IrSi2 [Fm-3m] was studied in the RPA on a second structure type (on r2SCAN's orbitals), where its relative energy of the rutile phase in the random-phase approximation equals 251 meV atom⁻¹ and its absolute value of the energy difference ΔE with respect to the rutile-type polymorph in the random-phase approximation equals 251 meV atom⁻¹.
fluorite-type PtAl2 [Fm-3m] was studied in the RPA on a second structure type (on r2SCAN's orbitals), where its relative energy of the rutile phase in the random-phase approximation equals 358 meV atom⁻¹ and its absolute value of the energy difference ΔE with respect to the rutile-type polymorph in the random-phase approximation equals 358 meV atom⁻¹.
ceria (CeO2) [Fm-3m] was studied in the RPA on a second structure type (on r2SCAN's orbitals), where its relative energy of the rutile phase in the random-phase approximation equals 211 meV atom⁻¹ and its absolute value of the energy difference ΔE with respect to the rutile-type polymorph in the random-phase approximation equals 211 meV atom⁻¹.